Computed values

compound; space group; theory; Mn 3d electron count per atom (filled states); Mn 3d-band center vs. VBM (occupied states) [eV]; C 2p electron count per atom (filled states); C 2p-band center vs. VBM (occupied states) [eV]; N 2p electron count per atom (filled states); N 2p-band center vs. VBM (occupied states) [eV]
C12H9ClMnN8; P-1; r2SCAN+rVV10; 5.2; -2.07; 2.6; -5.96; 3.3; -5.49